Compound & Space group & Theory & Result \\
\hline
Am & P63/mmc & r2SCAN meta-GGA & nearest neighbours (Am–Am) 3.62 Å \\
SrV2O(PO4)2 & Pnma & r2SCAN+U & electrons per atom (filled shells, V 3d) 3.1; band centre from the valence band top (filled shells, V 3d) -2.58 eV; electrons per atom (filled shells, P 3p) 1.0; band centre from the valence band top (filled shells, P 3p) -7.26 eV; electrons per atom (filled shells, O 2p) 5.1; band centre from the valence band top (filled shells, O 2p) -4.90 eV \\